Relaxed structures from a DFT study of Be on Ga's site next to Si on Ga's site in Ga2O3 (C2/m)

They can include metastable forms and reference structures, such as a clean host or a free molecule. Learned potentials proposed many of the starting structures, and made any amorphous part.

A periodic cell (BeGa66O102Si, charge +1, net moment 1 μB), relaxed in HSE06:
170
Lattice="-3.3664 -4.563 -11.2802 -1.3865 -12.168 5.6401 -10.8923 6.084 -5.6401" pbc="T T T"
Ga -13.562 1.527 -15.259
O -13.108 -4.568 -13.461
O -13.094 -1.521 -13.481
O -13.09 1.53 -13.488
Ga -10.196 -3.01 -12.956
Ga -10.204 0.06 -12.936
O -9.227 -1.482 -12.657
O -9.231 -4.543 -12.609
Ga -13.477 -6.083 -12.311
Ga -13.446 -3.032 -12.33
Ga -13.427 0.008 -12.329
O -11.531 -6.082 -11.599
O -5.459 -4.598 -11.642
O -11.533 -3.07 -11.643
O -11.546 -0.002 -11.637
O -13.598 -7.564 -10.875
O -13.598 -4.602 -10.877
O -7.48 -3.061 -10.919
O -13.587 -1.551 -10.908
O -7.589 -6.088 -10.706
Ga -11.709 -7.624 -10.291
Ga -11.708 -4.541 -10.286
Ga -11.7 -10.637 -10.229
Ga -5.576 -6.085 -10.2
Ga -5.586 -3.039 -10.229
Ga -11.702 -1.525 -10.22
Ga -11.708 1.523 -10.222
O -9.718 -7.436 -9.859
O -3.654 -6.079 -9.905
O -9.717 -4.732 -9.856
O -9.785 -1.571 -9.922
O -9.798 1.499 -9.902
Ga -8.796 -9.082 -9.623
Si -8.807 -6.084 -9.588
Ga -8.798 -3.086 -9.613
Ga -8.821 -0.03 -9.616
O -12.03 -12.145 -9.079
O -11.961 -9.074 -9.09
O -5.89 -7.616 -9.067
O -5.896 -4.555 -9.066
O -11.96 -3.091 -9.086
O -5.927 -1.524 -9.069
O -12.032 -0.017 -9.068
O -12.047 3.047 -9.07
O -11.965 -6.082 -8.951
O -8.367 -6.082 -8.013
O -8.376 -12.131 -7.855
O -8.408 -9.078 -7.845
O -8.408 -3.082 -7.835
O -8.382 -0.025 -7.837
Ga -5.471 -10.648 -7.301
Ga -11.58 -8.993 -7.288
Ga -5.446 -7.607 -7.289
Ga -5.441 -4.56 -7.291
Ga -11.573 -3.163 -7.285
Ga -5.439 -1.514 -7.293
Ga -11.584 -0.044 -7.287
Ga -11.599 3.033 -7.291
O -4.489 -12.173 -7.003
O -10.627 -10.568 -7.014
O -4.465 -9.136 -6.997
O -10.659 -7.431 -7.002
Be -11.504 -6.079 -6.956
O -4.452 -6.086 -7.006
O -10.657 -4.728 -6.996
O -4.452 -3.039 -7.002
O -10.624 -1.588 -7.001
O -10.621 1.503 -6.992
O -10.608 4.556 -6.99
Ga -8.702 -13.655 -6.704
Ga -8.72 -10.619 -6.69
Ga -8.759 -7.584 -6.685
Ga -8.756 -4.577 -6.677
Ga -2.535 -3.034 -6.681
Ga -8.712 -1.538 -6.675
Ga -8.696 1.508 -6.68
O -6.822 -13.696 -6.011
O -6.826 -10.63 -6.014
O -12.931 -9.109 -6.001
O -6.83 -7.584 -6.038
O -12.846 -6.082 -6.017
O -6.821 -4.577 -6.033
O -6.802 -1.535 -6.006
O -6.795 1.509 -6.008
O -8.868 -12.166 -5.281
O -8.874 -9.111 -5.282
O -8.851 -6.08 -5.318
O -2.699 -4.567 -5.275
O -8.862 -3.05 -5.268
O -2.699 -1.512 -5.271
O -8.853 -0.007 -5.265
O -8.844 3.048 -5.27
Ga -6.99 -12.165 -4.593
Ga -6.983 -9.121 -4.606
Ga -13.076 -7.59 -4.612
Ga -6.949 -6.086 -4.624
Ga -6.958 -3.04 -4.608
Ga -6.954 0.001 -4.598
Ga -6.952 3.052 -4.6
O -5.058 -15.213 -4.278
O -5.077 -12.168 -4.28
O -5.064 -9.119 -4.287
O -5.039 -6.088 -4.285
O -5.039 -3.04 -4.258
O -5.038 0.003 -4.255
O -11.181 1.525 -4.259
O -11.169 -7.614 -4.248
O -11.166 -4.561 -4.241
O -11.185 -1.515 -4.248
Ga -4.095 -13.687 -3.975
Ga -4.101 -10.645 -3.982
Ga -10.202 -9.146 -3.967
Ga -4.058 -7.611 -3.987
Ga -10.187 -6.089 -3.986
Ga -4.052 -4.567 -3.993
Ga -10.196 -3.033 -3.958
Ga -4.045 -1.517 -3.971
Ga -10.194 0.004 -3.965
Ga -10.191 3.047 -3.978
O -7.307 -7.597 -3.454
O -7.295 -4.566 -3.456
O -7.311 -10.643 -3.438
O -7.288 -1.521 -3.425
O -7.289 1.529 -3.442
O -3.58 -13.688 -2.218
O -3.578 -10.652 -2.229
O -9.743 -9.141 -2.194
O -3.587 -7.62 -2.217
O -9.729 -6.087 -2.205
O -3.602 -4.581 -2.213
O -9.746 -3.037 -2.174
O -3.668 -1.519 -2.151
O -3.616 1.549 -2.22
Ga -6.83 -10.659 -1.663
Ga -6.84 -7.615 -1.677
Ga -6.833 -4.575 -1.687
Ga -6.823 -1.515 -1.655
O -5.824 -12.17 -1.377
O -5.844 -9.132 -1.389
O -5.848 -6.093 -1.389
O -12.006 -4.572 -1.35
O -5.863 -3.051 -1.332
Ga -3.864 -12.168 -1.054
Ga -3.925 -9.139 -1.055
Ga -3.932 -6.109 -1.056
Ga -10.089 -4.577 -1.053
Ga -3.946 -3.085 -1.061
Ga -3.949 0.052 -1.069
Ga -10.073 -7.613 -1.048
O -2.039 -9.138 -0.366
O -8.18 -7.596 -0.37
O -2.049 -6.081 -0.359
O -8.168 -4.533 -0.37
O -2.084 -3.008 -0.358
O -4.083 -10.657 0.343
O -4.096 -7.603 0.353
O -10.223 -6.054 0.371
O -4.105 -4.544 0.359
Ga -2.182 -10.669 1.021
Ga -2.205 -7.615 1.045
Ga -2.201 -4.569 1.051
O -6.415 -6.035 1.345
O -6.423 -9.109 1.354
Ga -5.434 -10.634 1.63
Ga -5.446 -7.577 1.643
O -2.549 -12.172 2.211
O -2.543 -9.139 2.194
O -2.559 -6.084 2.204
Ga -2.1 -12.183 3.988
Ga -2.105 -9.137 3.972

A periodic cell (BeGa66O102Si), relaxed in HSE06:
170
Lattice="-3.3664 -4.563 -11.2802 -1.3865 -12.168 5.6401 -10.8923 6.084 -5.6401" pbc="T T T"
Ga -13.592 1.525 -15.263
O -13.089 -4.563 -13.465
O -13.102 -1.51 -13.485
O -13.127 1.518 -13.493
Ga -10.205 -2.996 -12.926
Ga -10.219 0.09 -12.937
O -9.224 -4.534 -12.654
O -9.236 -1.445 -12.646
Ga -13.422 -6.078 -12.292
Ga -13.416 -3.038 -12.313
Ga -13.448 0.003 -12.328
O -5.42 -4.558 -11.664
O -11.546 -6.081 -11.592
O -11.549 -3.01 -11.636
O -11.547 0.036 -11.639
O -13.582 -7.613 -10.859
O -7.47 -6.089 -10.922
O -13.587 -4.575 -10.886
O -7.474 -3.027 -10.921
O -13.595 -1.508 -10.909
Ga -11.705 -10.643 -10.236
Ga -5.581 -6.087 -10.249
Ga -5.594 -3.038 -10.242
Ga -11.705 -1.562 -10.22
Ga -11.702 1.47 -10.209
Ga -11.721 -7.551 -10.115
Ga -11.723 -4.626 -10.11
O -9.798 -7.618 -9.911
O -3.667 -6.085 -9.924
O -9.791 -4.575 -9.918
O -9.791 -1.534 -9.906
O -9.788 1.503 -9.937
Ga -8.798 -9.125 -9.628
Ga -8.818 -6.096 -9.611
Ga -8.811 -3.059 -9.613
Ga -8.807 -0.017 -9.609
O -11.977 3.048 -9.152
O -12.027 -12.142 -9.073
O -5.897 -7.613 -9.085
O -5.923 -4.566 -9.085
O -5.923 -1.51 -9.08
O -12.038 -0.036 -9.061
O -12.036 -3.065 -9.048
O -12.005 -9.108 -8.895
O -11.987 -6.101 -8.911
O -8.425 -12.119 -7.838
O -8.367 -9.109 -7.845
O -8.351 -6.121 -7.841
O -8.388 -3.087 -7.829
O -8.367 -0.025 -7.834
Ga -5.427 -10.65 -7.297
Si -11.577 -9.029 -7.304
Ga -5.456 -7.611 -7.3
Be -11.58 -6.103 -7.307
Ga -5.486 -4.568 -7.3
Ga -11.56 -3.181 -7.272
Ga -5.445 -1.511 -7.3
Ga -11.575 -0.062 -7.282
Ga -11.586 3.026 -7.343
O -10.737 -7.647 -7.056
O -4.448 -12.177 -6.997
O -10.708 -10.429 -7.044
O -4.446 -9.125 -7.006
O -4.474 -6.081 -7.01
O -10.669 -4.758 -7.01
O -4.483 -3.052 -7.018
O -10.61 -1.599 -6.992
O -10.61 1.494 -7.029
O -10.606 4.555 -7.02
Ga -8.705 -13.667 -6.693
Ga -8.674 -10.605 -6.677
Ga -8.743 -7.603 -6.684
Ga -8.774 -4.614 -6.685
Ga -2.561 -3.038 -6.718
Ga -8.697 -1.555 -6.673
Ga -8.691 1.502 -6.677
O -12.818 -9.087 -6.2
O -12.859 -6.095 -6.081
O -6.814 -13.667 -6.021
O -6.791 -10.636 -6.012
O -6.802 -7.614 -6.004
O -6.823 -4.577 -5.996
O -6.801 -1.53 -6.004
O -6.794 1.514 -6.007
O -8.87 -12.128 -5.289
O -8.862 -9.124 -5.285
O -8.859 -6.117 -5.275
O -2.674 -4.531 -5.281
O -8.861 -3.059 -5.26
O -2.663 -1.559 -5.302
O -8.848 -0.002 -5.266
O -8.848 3.048 -5.271
Ga -13.04 -7.552 -4.678
Ga -6.969 -12.155 -4.6
Ga -6.951 -9.11 -4.599
Ga -6.957 -6.079 -4.602
Ga -6.963 -3.05 -4.589
Ga -6.949 -0.004 -4.586
Ga -6.952 3.042 -4.594
O -5.072 -15.208 -4.285
O -5.06 -12.155 -4.287
O -5.041 -9.112 -4.277
O -11.157 -7.607 -4.274
O -5.034 -6.072 -4.275
O -5.037 -3.036 -4.282
O -5.025 -0.007 -4.283
O -11.174 1.518 -4.27
O -11.167 -4.549 -4.237
O -11.175 -1.517 -4.241
Ga -4.094 -13.683 -3.994
Ga -4.067 -10.638 -3.985
Ga -10.202 -9.139 -3.975
Ga -4.053 -7.595 -3.977
Ga -10.194 -6.077 -3.972
Ga -4.048 -4.551 -3.991
Ga -4.025 -1.523 -4.008
Ga -10.184 0.002 -3.961
Ga -10.2 3.046 -3.98
Ga -10.183 -3.033 -3.942
O -7.295 -10.635 -3.438
O -7.293 -7.597 -3.435
O -7.299 -4.566 -3.416
O -7.294 -1.52 -3.422
O -7.28 1.531 -3.431
O -3.642 -13.701 -2.231
O -3.61 -10.626 -2.219
O -9.749 -9.143 -2.202
O -3.608 -7.597 -2.2
O -9.74 -6.082 -2.185
O -3.591 -4.557 -2.214
O -9.717 -3.042 -2.163
O -3.596 -1.515 -2.221
O -3.621 1.543 -2.211
Ga -6.82 -10.655 -1.659
Ga -6.835 -7.601 -1.661
Ga -6.855 -4.553 -1.629
Ga -6.848 -1.501 -1.635
O -5.823 -12.171 -1.375
O -5.85 -9.121 -1.368
O -5.856 -6.074 -1.357
O -11.988 -4.565 -1.354
O -5.858 -3.031 -1.366
Ga -3.847 -12.165 -1.087
Ga -3.936 -3.034 -1.057
Ga -3.942 0.008 -1.063
Ga -3.931 -9.125 -1.045
Ga -10.077 -7.615 -1.048
Ga -3.933 -6.079 -1.048
Ga -10.072 -4.562 -1.012
O -2.037 -9.134 -0.359
O -8.187 -7.606 -0.364
O -2.038 -6.096 -0.357
O -2.038 -3.046 -0.393
O -8.184 -4.568 -0.29
O -4.08 -10.657 0.349
O -4.096 -7.603 0.369
O -10.23 -6.064 0.401
O -4.089 -4.567 0.359
Ga -2.17 -10.664 0.988
Ga -2.194 -4.57 1.038
Ga -2.199 -7.616 1.052
O -6.424 -9.127 1.363
O -6.438 -6.074 1.379
Ga -5.425 -10.649 1.641
Ga -5.45 -7.6 1.649
O -2.521 -12.166 2.178
O -2.541 -9.136 2.199
O -2.537 -6.087 2.212
Ga -2.084 -12.17 3.96
Ga -2.084 -9.13 3.972

A periodic cell (BeGa66O102Si, charge +1, net moment 1 μB), relaxed in DD-r2SCAN (26.5% exact exchange):
170
Lattice="-3.3153 -4.5262 -11.2031 -1.3831 -12.0698 5.6015 -10.7797 6.0349 -5.6015" pbc="T T T"
Ga -13.399 1.513 -15.154
O -12.948 -4.532 -13.369
O -12.935 -1.51 -13.388
O -12.932 1.517 -13.395
Ga -10.079 -2.986 -12.868
Ga -10.087 0.058 -12.847
O -9.112 -1.471 -12.572
O -9.119 -4.508 -12.524
Ga -13.321 -6.034 -12.226
Ga -13.291 -3.009 -12.244
Ga -13.273 0.007 -12.243
O -5.382 -4.561 -11.558
O -11.398 -3.044 -11.559
O -11.412 -0.003 -11.553
O -11.397 -6.033 -11.513
O -13.448 -7.506 -10.803
O -13.448 -4.564 -10.805
O -7.391 -3.036 -10.847
O -13.439 -1.537 -10.836
O -7.499 -6.039 -10.642
Ga -11.571 -10.554 -10.158
Ga -11.576 -7.567 -10.22
Ga -11.575 -4.5 -10.215
Ga -5.515 -3.016 -10.16
Ga -11.579 1.513 -10.152
Ga -5.503 -6.036 -10.131
Ga -11.573 -1.509 -10.149
O -9.675 -1.555 -9.851
O -9.611 -7.379 -9.789
O -3.601 -6.032 -9.834
O -9.611 -4.69 -9.786
O -9.688 1.49 -9.831
Ga -8.69 -9.013 -9.556
Ga -8.713 -0.027 -9.55
Si -8.704 -6.035 -9.523
Ga -8.693 -3.058 -9.547
O -11.906 -12.051 -9.015
O -11.837 -9.004 -9.026
O -5.824 -7.555 -9.004
O -5.831 -4.52 -9.004
O -11.836 -3.062 -9.022
O -5.859 -1.512 -9.006
O -11.909 -0.014 -9.004
O -11.924 3.025 -9.006
O -11.839 -6.033 -8.886
O -8.264 -6.033 -7.957
O -8.271 -12.036 -7.801
O -8.302 -9.007 -7.792
O -8.303 -3.055 -7.783
O -8.277 -0.023 -7.784
Ga -5.408 -10.563 -7.251
Ga -11.458 -8.923 -7.237
Ga -5.382 -7.547 -7.239
Ga -5.377 -4.523 -7.242
Ga -11.452 -3.136 -7.235
Ga -5.375 -1.502 -7.244
Ga -11.463 -0.042 -7.237
Ga -11.479 3.009 -7.24
O -4.427 -12.075 -6.956
O -10.509 -10.486 -6.968
O -4.404 -9.063 -6.952
O -10.536 -7.376 -6.955
O -4.391 -6.037 -6.96
O -4.392 -3.014 -6.958
O -10.505 -1.572 -6.955
Be -11.38 -6.03 -6.912
O -10.534 -4.684 -6.949
O -10.502 1.493 -6.946
O -10.49 4.521 -6.944
Ga -8.603 -13.547 -6.657
Ga -8.619 -10.535 -6.643
Ga -8.657 -7.524 -6.638
Ga -8.654 -4.539 -6.631
Ga -2.493 -3.009 -6.635
Ga -8.612 -1.524 -6.629
Ga -8.597 1.497 -6.634
O -6.741 -13.586 -5.965
O -6.744 -10.546 -5.969
O -12.792 -9.037 -5.955
O -6.749 -7.523 -5.993
O -12.711 -6.033 -5.973
O -6.74 -4.54 -5.989
O -6.721 -1.521 -5.962
O -6.714 1.497 -5.963
O -8.754 -6.031 -5.282
O -8.774 -12.068 -5.248
O -8.779 -9.038 -5.249
O -2.664 -4.53 -5.243
O -8.767 -3.025 -5.236
O -2.663 -1.5 -5.239
O -8.759 -0.007 -5.233
O -8.75 3.023 -5.237
Ga -6.914 -12.067 -4.562
Ga -6.908 -9.048 -4.574
Ga -12.942 -7.528 -4.58
Ga -6.875 -6.036 -4.591
Ga -6.882 -3.016 -4.577
Ga -6.878 0 -4.568
Ga -6.876 3.025 -4.568
O -5.008 -9.044 -4.256
O -4.984 -6.038 -4.254
O -5.002 -15.092 -4.246
O -5.019 -12.07 -4.249
O -11.055 -7.551 -4.214
O -11.052 -4.524 -4.207
O -4.983 -3.015 -4.228
O -11.071 -1.503 -4.215
O -4.981 0.002 -4.224
O -11.067 1.512 -4.227
Ga -4.048 -10.558 -3.956
Ga -4.005 -7.548 -3.959
Ga -10.074 -6.039 -3.957
Ga -3.999 -4.53 -3.964
Ga -4.042 -13.578 -3.949
Ga -10.09 -9.071 -3.939
Ga -10.083 -3.009 -3.93
Ga -3.99 -1.505 -3.943
Ga -10.082 0.003 -3.937
Ga -10.079 3.021 -3.949
O -7.24 -10.558 -3.413
O -7.236 -7.536 -3.428
O -7.224 -4.528 -3.432
O -7.219 -1.51 -3.402
O -7.22 1.514 -3.418
O -3.53 -13.578 -2.206
O -3.528 -10.566 -2.216
O -9.634 -9.066 -2.179
O -3.538 -7.558 -2.202
O -9.621 -6.037 -2.189
O -3.555 -4.542 -2.197
O -9.636 -3.012 -2.159
O -3.568 1.534 -2.204
O -3.619 -1.507 -2.137
Ga -6.762 -10.573 -1.652
Ga -6.774 -7.554 -1.664
Ga -6.767 -4.539 -1.675
Ga -6.762 -1.503 -1.645
O -5.758 -12.071 -1.371
O -5.779 -9.058 -1.381
O -5.784 -6.044 -1.381
O -11.884 -4.534 -1.342
O -5.802 -3.025 -1.325
Ga -3.904 -3.059 -1.051
Ga -3.907 0.048 -1.06
Ga -3.82 -12.07 -1.048
Ga -3.88 -9.065 -1.047
Ga -9.971 -7.551 -1.04
Ga -3.888 -6.059 -1.047
Ga -9.986 -4.54 -1.043
O -2.012 -9.063 -0.359
O -8.096 -7.535 -0.362
O -2.023 -6.031 -0.352
O -8.083 -4.498 -0.363
O -2.058 -2.984 -0.351
O -4.043 -10.57 0.338
O -4.056 -7.542 0.347
O -10.126 -6.006 0.366
O -4.067 -4.508 0.354
Ga -2.161 -10.582 1.015
Ga -2.184 -7.554 1.038
Ga -2.181 -4.532 1.043
O -6.363 -9.037 1.348
O -6.356 -5.99 1.339
Ga -5.375 -10.55 1.62
Ga -5.388 -7.519 1.633
O -2.534 -12.072 2.198
O -2.528 -9.065 2.181
O -2.543 -6.035 2.19
Ga -2.092 -9.063 3.945
Ga -2.089 -12.083 3.961

A periodic cell (BeGa66O102Si), relaxed in DD-r2SCAN (26.5% exact exchange):
170
Lattice="-3.3153 -4.5262 -11.2031 -1.3831 -12.0698 5.6015 -10.7797 6.0349 -5.6015" pbc="T T T"
Ga -13.435 1.51 -15.158
O -12.936 -4.528 -13.373
O -12.948 -1.501 -13.392
O -12.972 1.503 -13.401
Ga -10.093 -2.977 -12.837
Ga -10.104 0.083 -12.847
O -9.113 -4.502 -12.57
O -9.126 -1.44 -12.561
Ga -13.274 -6.031 -12.208
Ga -13.27 -3.016 -12.227
Ga -13.299 0 -12.243
O -5.347 -4.522 -11.58
O -11.416 0.032 -11.556
O -11.416 -6.034 -11.509
O -11.419 -2.992 -11.55
O -7.384 -6.041 -10.851
O -13.439 -7.553 -10.788
O -13.444 -4.539 -10.816
O -7.388 -3.004 -10.85
O -13.452 -1.497 -10.837
Ga -11.579 -10.558 -10.162
Ga -5.514 -6.04 -10.179
Ga -5.527 -3.015 -10.172
Ga -11.58 -1.547 -10.149
Ga -11.576 1.462 -10.142
Ga -11.594 -7.492 -10.048
Ga -11.597 -4.585 -10.045
O -3.619 -6.039 -9.852
O -9.681 1.493 -9.865
O -9.691 -7.558 -9.838
O -9.684 -4.536 -9.847
O -9.685 -1.52 -9.835
Ga -8.693 -9.052 -9.561
Ga -8.715 -6.046 -9.545
Ga -8.708 -3.033 -9.547
Ga -8.704 -0.015 -9.542
O -11.858 3.025 -9.087
O -11.906 -12.047 -9.008
O -5.836 -7.553 -9.022
O -5.861 -4.531 -9.023
O -11.917 -3.037 -8.985
O -5.861 -1.499 -9.017
O -11.917 -0.031 -9
O -11.868 -6.052 -8.854
O -11.882 -9.038 -8.834
O -8.325 -12.024 -7.785
O -8.268 -9.037 -7.79
O -8.251 -6.071 -7.787
O -8.286 -3.06 -7.777
O -8.267 -0.024 -7.78
Si -11.456 -8.96 -7.252
Be -11.463 -6.05 -7.255
Ga -5.428 -4.533 -7.251
Ga -11.47 3.002 -7.292
Ga -5.371 -10.565 -7.247
Ga -5.399 -7.551 -7.25
Ga -11.444 -3.153 -7.223
Ga -5.386 -1.501 -7.25
Ga -11.459 -0.06 -7.233
O -4.394 -12.08 -6.951
O -10.59 -10.352 -6.995
O -4.392 -9.052 -6.961
O -10.616 -7.59 -7.006
O -4.419 -6.033 -6.965
O -10.551 -4.714 -6.963
O -4.427 -3.029 -6.972
O -10.497 1.483 -6.982
O -10.492 4.518 -6.972
O -10.496 -1.584 -6.947
Ga -2.524 -3.016 -6.671
Ga -8.61 -13.56 -6.647
Ga -8.584 -10.522 -6.631
Ga -8.648 -7.541 -6.637
Ga -8.674 -4.575 -6.638
Ga -8.602 -1.542 -6.627
Ga -8.596 1.491 -6.63
O -12.686 -9.02 -6.149
O -6.738 -13.558 -5.975
O -6.717 -10.552 -5.967
O -6.727 -7.553 -5.959
O -12.727 -6.047 -6.034
O -6.746 -4.541 -5.951
O -6.725 -1.518 -5.959
O -6.717 1.5 -5.961
O -8.782 -12.032 -5.256
O -8.773 -9.051 -5.251
O -2.631 -1.547 -5.269
O -8.769 -6.068 -5.24
O -2.644 -4.495 -5.248
O -8.771 -3.035 -5.228
O -8.759 -0.004 -5.233
O -8.758 3.021 -5.237
Ga -6.899 -12.058 -4.569
Ga -6.882 -9.038 -4.567
Ga -12.913 -7.492 -4.643
Ga -6.887 -6.032 -4.57
Ga -6.891 -3.027 -4.558
Ga -6.877 -0.006 -4.555
Ga -6.881 3.016 -4.561
O -5.02 -15.087 -4.252
O -5.008 -12.058 -4.254
O -4.973 -0.008 -4.251
O -4.991 -9.04 -4.246
O -11.047 -7.547 -4.241
O -4.984 -6.024 -4.244
O -11.058 -4.513 -4.204
O -4.985 -3.013 -4.25
O -11.066 -1.507 -4.209
O -11.065 1.504 -4.237
Ga -4.046 -13.574 -3.966
Ga -4.019 -10.554 -3.957
Ga -3.999 -4.516 -3.964
Ga -3.975 -1.513 -3.981
Ga -10.093 3.019 -3.951
Ga -10.092 -9.065 -3.945
Ga -4.005 -7.535 -3.95
Ga -10.087 -6.028 -3.943
Ga -10.076 -3.009 -3.915
Ga -10.077 0 -3.933
O -7.23 -10.551 -3.412
O -7.228 -7.538 -3.41
O -7.233 -4.53 -3.392
O -7.228 -1.51 -3.398
O -7.214 1.516 -3.406
O -3.596 -13.593 -2.216
O -3.567 -10.541 -2.205
O -9.645 -9.069 -2.184
O -3.564 -7.537 -2.186
O -9.637 -6.033 -2.169
O -3.546 -4.521 -2.2
O -3.551 -1.505 -2.206
O -3.575 1.527 -2.196
O -9.614 -3.018 -2.149
Ga -6.758 -10.57 -1.646
Ga -6.774 -7.54 -1.648
Ga -6.795 -4.517 -1.618
Ga -6.787 -1.491 -1.624
O -5.764 -12.074 -1.368
O -5.792 -9.048 -1.36
O -5.799 -3.009 -1.359
O -5.798 -6.026 -1.35
O -11.871 -4.529 -1.346
Ga -3.81 -12.068 -1.08
Ga -3.903 0.005 -1.054
Ga -3.891 -9.052 -1.038
Ga -9.979 -7.553 -1.037
Ga -3.893 -6.031 -1.041
Ga -9.974 -4.525 -1.004
Ga -3.897 -3.012 -1.049
O -2.016 -9.059 -0.354
O -8.107 -7.545 -0.356
O -2.017 -6.047 -0.352
O -2.017 -3.022 -0.385
O -8.104 -4.531 -0.283
O -4.045 -10.573 0.343
O -4.061 -7.543 0.362
O -10.137 -6.017 0.396
O -4.054 -4.53 0.353
Ga -2.154 -10.578 0.981
Ga -2.182 -7.555 1.043
Ga -2.178 -4.535 1.03
O -6.368 -9.056 1.357
O -6.381 -6.026 1.375
Ga -5.372 -10.565 1.63
Ga -5.396 -7.541 1.638
O -2.51 -12.068 2.165
O -2.531 -9.064 2.185
O -2.527 -6.039 2.197
Ga -2.077 -12.072 3.934
Ga -2.077 -9.057 3.944

A periodic cell (BeGa66O102Si, charge +1, net moment 1 μB), relaxed in r2SCAN:
170
Lattice="-3.3555 -4.5596 -11.2827 -1.3864 -12.1589 5.6413 -10.8701 6.0794 -5.6413" pbc="T T T"
Ga -13.514 -1.517 -15.254
Ga -13.521 1.524 -15.259
O -13.051 -4.568 -13.457
O -13.039 -1.524 -13.479
O -13.041 1.527 -13.49
Ga -10.18 -3.013 -12.952
Ga -10.182 0.053 -12.943
O -9.199 -1.487 -12.663
O -9.204 -4.544 -12.616
Ga -13.435 -6.079 -12.304
Ga -13.401 -3.036 -12.322
Ga -13.39 0.004 -12.33
O -11.501 -6.079 -11.576
O -5.434 -4.594 -11.64
O -11.5 -3.072 -11.624
O -11.513 -0.003 -11.633
O -13.567 -7.56 -10.876
O -13.565 -4.599 -10.875
O -7.459 -3.057 -10.929
O -13.557 -1.547 -10.913
O -7.565 -6.084 -10.722
Ga -11.671 -10.626 -10.235
Ga -11.684 -7.597 -10.243
Ga -5.555 -6.082 -10.203
Ga -11.683 -4.56 -10.236
Ga -5.568 -3.039 -10.233
Ga -11.672 -1.527 -10.222
Ga -11.68 1.521 -10.221
O -9.687 -7.436 -9.862
O -3.639 -6.078 -9.902
O -9.685 -4.723 -9.859
O -9.76 -1.567 -9.916
O -9.774 1.5 -9.899
Ga -8.766 -9.081 -9.625
Si -8.779 -6.08 -9.593
Ga -8.767 -3.079 -9.614
Ga -8.791 -0.027 -9.614
O -12.017 -12.137 -9.082
O -11.954 -9.075 -9.084
O -5.887 -7.612 -9.067
O -5.895 -4.554 -9.069
O -11.952 -3.081 -9.077
O -5.927 -1.525 -9.07
O -12.018 -0.017 -9.069
O -12.031 3.05 -9.075
O -11.944 -6.079 -8.896
O -8.335 -6.077 -8.015
O -8.335 -12.128 -7.856
O -8.37 -9.075 -7.848
O -8.369 -3.077 -7.836
O -8.34 -0.021 -7.836
Ga -5.454 -10.641 -7.303
Ga -11.557 -9.002 -7.289
Ga -5.428 -7.605 -7.292
Ga -5.427 -4.558 -7.295
Ga -11.549 -3.147 -7.283
Ga -5.427 -1.513 -7.296
Ga -11.56 -0.038 -7.291
Ga -11.577 3.035 -7.297
Be -11.526 -6.074 -7.081
O -4.466 -12.165 -7.005
O -10.597 -10.57 -7.017
O -4.441 -9.132 -7
O -10.639 -7.428 -7.028
O -4.433 -6.082 -7.012
O -10.636 -4.722 -7.02
O -4.437 -3.037 -7.009
O -10.593 -1.578 -7.002
O -10.592 1.507 -6.998
O -10.579 4.556 -7.001
Ga -8.678 -13.65 -6.705
Ga -8.693 -10.616 -6.693
Ga -8.732 -7.579 -6.693
Ga -8.73 -4.573 -6.683
Ga -2.525 -3.036 -6.681
Ga -8.685 -1.533 -6.675
Ga -8.672 1.51 -6.68
O -6.798 -13.686 -6.006
O -6.803 -10.623 -6.01
O -12.899 -9.107 -5.996
O -6.807 -7.579 -6.036
O -12.825 -6.077 -6.036
O -6.8 -4.574 -6.03
O -6.78 -1.533 -5.999
O -6.773 1.509 -6.001
O -8.849 -12.157 -5.287
O -8.857 -9.102 -5.293
O -8.833 -6.076 -5.331
O -2.692 -4.564 -5.281
O -8.844 -3.049 -5.276
O -2.694 -1.513 -5.279
O -8.833 -0.007 -5.269
O -8.824 3.045 -5.277
Ga -6.974 -12.157 -4.593
Ga -6.967 -9.113 -4.609
Ga -13.047 -7.58 -4.625
Ga -6.933 -6.08 -4.625
Ga -6.943 -3.039 -4.604
Ga -6.938 0 -4.592
Ga -6.936 3.048 -4.598
O -5.045 -15.204 -4.275
O -5.067 -12.159 -4.275
O -5.054 -9.11 -4.283
O -11.141 -7.608 -4.266
O -5.028 -6.083 -4.281
O -11.139 -4.553 -4.258
O -5.028 -3.039 -4.255
O -5.026 0.001 -4.251
O -11.155 1.522 -4.252
O -11.16 -1.513 -4.24
Ga -4.081 -13.676 -3.975
Ga -4.087 -10.636 -3.981
Ga -10.172 -9.139 -3.965
Ga -4.041 -7.604 -3.983
Ga -10.16 -6.082 -3.993
Ga -4.036 -4.564 -3.989
Ga -10.165 -3.028 -3.952
Ga -4.028 -1.517 -3.969
Ga -10.162 0.003 -3.957
O -7.308 -7.589 -3.457
O -7.296 -4.563 -3.454
O -7.312 -10.634 -3.439
O -7.291 -1.522 -3.42
O -7.289 1.526 -3.437
O -3.557 -13.681 -2.22
O -3.556 -10.639 -2.23
O -9.704 -9.13 -2.195
O -3.561 -7.612 -2.215
O -9.695 -6.078 -2.212
O -3.571 -4.575 -2.213
O -9.702 -3.033 -2.172
O -3.636 -1.519 -2.153
O -3.586 1.543 -2.22
Ga -6.82 -10.65 -1.666
Ga -6.83 -7.607 -1.682
Ga -6.828 -4.57 -1.683
Ga -6.821 -1.515 -1.648
O -5.806 -12.159 -1.383
O -5.829 -9.123 -1.395
O -5.832 -6.086 -1.394
O -11.973 -4.565 -1.357
O -5.848 -3.047 -1.338
Ga -3.852 -12.158 -1.056
Ga -3.916 -9.128 -1.052
Ga -3.92 -6.1 -1.056
Ga -3.935 -3.08 -1.059
Ga -3.937 0.046 -1.068
Ga -10.049 -7.603 -1.05
Ga -10.057 -4.57 -1.047
O -2.029 -9.127 -0.359
O -8.159 -7.589 -0.366
O -2.037 -6.076 -0.351
O -8.148 -4.527 -0.353
O -2.071 -3.007 -0.351
O -4.077 -10.645 0.338
O -4.088 -7.598 0.349
O -10.205 -6.052 0.364
O -4.095 -4.544 0.352
Ga -2.175 -10.662 1.011
Ga -2.199 -7.608 1.049
Ga -2.192 -4.565 1.052
O -6.411 -9.104 1.359
O -6.402 -6.034 1.351
Ga -5.417 -10.628 1.635
Ga -5.429 -7.575 1.648
O -2.548 -12.16 2.204
O -2.548 -9.134 2.194
O -2.567 -6.079 2.207
Ga -2.097 -12.169 3.982
Ga -2.101 -9.129 3.97
